LaY2Al3 (P4/mmm)
functional: r²SCAN
5d-projected local density of states at the Fermi level per eV per lanthanum atom: 0.45
4f-projected local density of states at the Fermi level per eV per lanthanum atom: 0.12
4d-projected local density of states at the Fermi level per eV per yttrium atom: 0.38
3p-projected local density of states at the Fermi level per eV per aluminum atom: 0.21

CaLa2YRh (P4/mmm)
functional: r²SCAN
3d-projected local density of states at the Fermi level per eV per calcium atom: 0.72
5d-projected local density of states at the Fermi level per eV per lanthanum atom: 1.64
4f-projected local density of states at the Fermi level per eV per lanthanum atom: 0.15
4d-projected local density of states at the Fermi level per eV per yttrium atom: 1.31
4d-projected local density of states at the Fermi level per eV per rhodium atom: 0.18

Ba6PtAu2S (R3)
functional: r²SCAN
5d-projected local density of states at the Fermi level per eV per barium atom: 0.55
5d-projected local density of states at the Fermi level per eV per platinum atom: 0.044
5d-projected local density of states at the Fermi level per eV per gold atom: 0.017
3p-projected local density of states at the Fermi level per eV per sulfur atom: 0.074

Ti6WGa5 (C2/m)
functional: r²SCAN
3d-projected local density of states at the Fermi level per eV per titanium atom: 1.18
5d-projected local density of states at the Fermi level per eV per tungsten atom: 0.39
4s-projected local density of states at the Fermi level per eV per gallium atom: 0.015
4p-projected local density of states at the Fermi level per eV per gallium atom: 0.17

CaNiZn (C2/m)
functional: r²SCAN
3d-projected local density of states at the Fermi level per eV per calcium atom: 0.37
3d-projected local density of states at the Fermi level per eV per nickel atom: 0.54
3d-projected local density of states at the Fermi level per eV per zinc atom: 0.010

La2Cu6P3 (P-62m)
functional: r²SCAN
5d-projected local density of states at the Fermi level per eV per lanthanum atom: 0.97
4f-projected local density of states at the Fermi level per eV per lanthanum atom: 0.10
3d-projected local density of states at the Fermi level per eV per copper atom: 0.11
3p-projected local density of states at the Fermi level per eV per phosphorus atom: 0.24

La2ScPd3Ga4 (P-4m2)
functional: r²SCAN
5d-projected local density of states at the Fermi level per eV per lanthanum atom: 0.82
4f-projected local density of states at the Fermi level per eV per lanthanum atom: 0.12
3d-projected local density of states at the Fermi level per eV per scandium atom: 1.17
4d-projected local density of states at the Fermi level per eV per palladium atom: 0.27
4s-projected local density of states at the Fermi level per eV per gallium atom: 0.048
4p-projected local density of states at the Fermi level per eV per gallium atom: 0.66

Sc5Ga2Te2 (Cmce)
functional: r²SCAN
3d-projected local density of states at the Fermi level per eV per scandium atom: 0.66
4s-projected local density of states at the Fermi level per eV per gallium atom: 0.004
4p-projected local density of states at the Fermi level per eV per gallium atom: 0.064
5s-projected local density of states at the Fermi level per eV per tellurium atom: 0.005
5p-projected local density of states at the Fermi level per eV per tellurium atom: 0.035

ErPtGe2 (Immm)
functional: r²SCAN
5d-projected local density of states at the Fermi level per eV per erbium atom: 0.37
5d-projected local density of states at the Fermi level per eV per platinum atom: 0.14
4s-projected local density of states at the Fermi level per eV per germanium atom: 0.029
4p-projected local density of states at the Fermi level per eV per germanium atom: 0.19

Th2Al2C3 (Pnnm)
functional: r²SCAN
6d-projected local density of states at the Fermi level per eV per thorium atom: 0.041
5f-projected local density of states at the Fermi level per eV per thorium atom: 0.039
3p-projected local density of states at the Fermi level per eV per aluminum atom: 0.041
2p-projected local density of states at the Fermi level per eV per carbon atom: 0.050

Au (gold) (Im-3m)
functional: r²SCAN
5d-projected local density of states at the Fermi level per eV per gold atom: 0.082

Ca2Au3Sn (Pmm2)
functional: r²SCAN
3d-projected local density of states at the Fermi level per eV per calcium atom: 0.31
5d-projected local density of states at the Fermi level per eV per gold atom: 0.052
5s-projected local density of states at the Fermi level per eV per tin atom: 0.050
5p-projected local density of states at the Fermi level per eV per tin atom: 0.56